Calculated properties

HSE06 hybrid DFT gives the scandium–tantalum complex (Sc_Hf–Ta_Hf) in HfO₂ (hafnium dioxide) (Pca2₁) (remark: some electrons of Sc_Hf–Ta_Hf(-8) may be the host's own; Sc_Hf–Ta_Hf(-8) may not be converged) a metastable (-7/-8) thermodynamic transition level above the valence band edge of 5.89 eV and a metastable (-7/-8) thermodynamic transition level below the conduction band edge of 0.20 eV.
r2SCAN meta-GGA gives the tantalum–oxygen complex (Ta_Zr–Oᵢ) in monoclinic zirconium oxide (remark: Ta_Zr–O_i(+1) is lower with its parts further apart) a metastable (+1/0) thermodynamic transition level above the valence band edge of 1.56 eV.
r2SCAN meta-GGA gives the gallium–silicon complex (Ga_Hf–Si_Hf) in HfZrO₄ (HZO) (Pc) (ordered alloy phase) a metastable (-1/-2) thermodynamic transition level above the valence band edge of 4.45 eV.